Calculated properties

Formula  System  Functional  Remark  d_min(Pd–Pd) [angstrom]  Maximum Pd–Pd bond length [angstrom]  d_min(Pd_surf–C_ads) [angstrom]  Pd-C bond length to adsorbate (max) [angstrom]
pristine Pd(111)  surface Pd atom (bonded to 9 Pd, and to 2 C of the adsorbate; 0.4 Å above the adsorbate-free surface's top heavy atom) beside reacted Mo(CO)6 (split into C5MoO5 (on Pd) and CO (on Pd)), at a coverage of 0.95/nm²  r2SCAN+rVV10  other products may be lower  2.75  3.08  2.19  2.28